[r²SCAN] orthorhombic Sr4CoSbO8(1 1 0) (Cmmm): surface energy per unit area = 0.95 J/m^2
[r²SCAN] monoclinic Ca(SCN)2 (calcium thiocyanate) (C2/c), (1 0 0) surface: surface energy per unit area = 0.16 J/m^2
[r²SCAN] chalcopyrite cadmium germanium arsenide(1 0 2): surface energy per unit area = 0.59 J/m^2
[r²SCAN] CoV2F9 (P-3m1), (02-21) surface: surface energy per unit area = 0.42 J/m^2